Calculated properties

- a-Si0.7Zr0.3O2/GaN: r2SCAN with hybrid band edges (remark: a learned potential made the glass) hole injection barrier 1.869 eV
- largely disordered Ti3Pt on amorphous HfO2 with 4.5 O/nm² between them: r2SCAN with HSE06 band edges (remark: a learned potential made the glass; doubtful) hole barrier height 4.379 eV
- amorphous Lu0.6Hf0.4O1.7 on GaN: r2SCAN with hybrid band edges (remark: a learned potential made the glass) hole injection barrier 1.199 eV
- crystalline TiV/a-Al2O3 gate stack: r2SCAN with HSE06 band edges (remark: a learned potential made the glass; doubtful) hole barrier height 4.744 eV
- a-La0.8Al0.2O1.29N0.14/GaN: r2SCAN with hybrid band edges (remark: a learned potential made the glass) hole injection barrier -0.653 eV
- largely disordered PbTi on amorphous Al2O3 with 4.5 O/nm² between them: r2SCAN with HSE06 band edges (remark: a learned potential made the glass; doubtful) hole barrier height 4.529 eV
- crystalline MoAlC2 on amorphous HfO2 with 2 O/nm² between them: r2SCAN with HSE06 band edges (remark: a learned potential made the glass; doubtful) hole barrier height 4.158 eV
- crystalline ZrN/a-ZrO2 gate stack: r2SCAN with HSE06 band edges (remark: a learned potential made the glass; doubtful) hole barrier height 4.274 eV
- a-Hf0.7Ca0.3O1.7/GaN: r2SCAN with hybrid band edges (remark: a learned potential made the glass) hole injection barrier 1.087 eV
- crystalline Nb3W/a-HfO2 gate stack, interfacial oxygen 2 nm⁻²: r2SCAN with HSE06 band edges (remark: a learned potential made the glass; doubtful) hole barrier height 4.10 eV
- a-B0.9Hf0.1O0.94N0.4/4H-SiC: r2SCAN with hybrid band edges (remark: a learned potential made the glass) hole injection barrier 1.683 eV
- largely disordered AlIr/a-ZrO2 gate stack, interfacial oxygen 2 nm⁻²: r2SCAN with HSE06 band edges (remark: a learned potential made the glass; doubtful) hole barrier height 3.677 eV
- a-Hf0.9Er0.1O1.95/GaN: r2SCAN with hybrid band edges (remark: a learned potential made the glass; 4f levels left out) hole injection barrier 1.105 eV
- crystalline Ag on amorphous Al2O3 with 7 O/nm² between them: r2SCAN with HSE06 band edges (remark: a learned potential made the glass; doubtful) hole barrier height 2.011 eV
- crystalline W3MoN4/a-HfSiO4 gate stack, interfacial oxygen 4.5 nm⁻²: r2SCAN with HSE06 band edges (remark: a learned potential made the glass; doubtful) hole barrier height 3.66 eV
- crystalline HfZrC2 on amorphous ZrO2 with 2 O/nm² between them: r2SCAN with HSE06 band edges (remark: a learned potential made the glass; doubtful) hole barrier height 4.331 eV